Calculated properties

LC-ωPBE-D3(BJ)/SMD//B3LYP-D4 gives acid hydrolysis of the In–Sb bond in the InSb cluster model In(OH)$_{2}$(H$_{2}$O)-SbH$_{2}$ by aqueous H$_{3}$O⁺ (extra explicit H2O: 3, etchant: 1 mol/L, reaction type: hydrolysis) (remark: this method missed its lab check; includes the metal's uptake of water; the metal may hold too few waters) a free energy of the pre-reaction complex with respect to the isolated reactants at 25 °C of -27.2 kJ/mol, a Gibbs energy of the first transition state relative to the separated reactants (3 H transfers, 25 °C) of 77.5 kJ/mol, a Gibbs energy of the reaction intermediate referenced to the infinitely separated reactants (bond still intact, nothing newly coordinated to the metal except water, 25 °C) of 24.9 kJ/mol, a ΔG$_{TS2}$ relative to the free reactants (In-Sb breaking, T = 25 °C) of 52.0 kJ/mol and a ΔG(separated reactants → product complex) at 25 °C of 28.5 kJ/mol.